Calculations on the (10-17) surface of CdHfO3 (space group R-3) with DFT (r2SCAN) yield a surface energy of 0.92 J/m².

Calculations on As1 Cu3 Te4 (space group I4̄2m, No. 121) with r2SCAN+rVV10 yield an energy of the cheapest swap of two unlike atoms of 0.96 eV.